Calculated properties

| Compound | Symmetry | Theory | Bulk elastic modulus [GPa] |
|---|---|---|---|
| tetragonal LaIr2SnP | #129 | r²SCAN | 151 |
| tetragonal Ca4Mg3Au | #123 | r²SCAN | 31 |